DFT results

compound; symmetry; system; theory; remark; ω_max(Γ) [cm-1]
Al1 Sc2 Zn1; No. 123; +3% biaxial strain in the (110) plane; HSE06; without LO-TO splitting; 268
Al1 Lu1 O6 Y2; No. 148; +1% biaxial strain in the (10-10) plane; PBEsol; without LO-TO splitting; 666
ZrNiAuAl; P-6m2; -; EAM (force field); without LO-TO splitting; 266
As1 Bi1 Mg2 Sb2 Sr4; No. 6; on the lattice of Ba4Mg2BiAsSb2; PBEsol; without LO-TO splitting; 253
KCaBr3; Cmcm; -2.25% biaxial strain in the (001) plane, other dimensions held; PET-OMat-S (machine-learned potential); without LO-TO splitting; 211
zirconium dialuminide (ZrAl2); No. 191; -; SevenNet-l3i5 (machine-learned potential); without LO-TO splitting; 431
Bi2Sb2S3Te3; R-3m; -; r2SCAN+D3(BJ); without LO-TO splitting; 244
Au1 Rb1 S2 Zn1; No. 67; -; PBEsol; without LO-TO splitting; 336
F6 Li1 Sr1 Zn1; No. 149; -0.75% biaxial strain in the (0001) plane; WC; without LO-TO splitting; 442
Bi1 O8 V2 Y1; No. 119; -; r2SCAN+D3(BJ)-ATM; without LO-TO splitting; 898
Co1 In4 Ni3; No. 229; -; HSE06; without LO-TO splitting; 218
Sn3Ge4C; P3m1; +2% uniaxial strain along [0001]; GFN1-xTB (tight binding); without LO-TO splitting; 665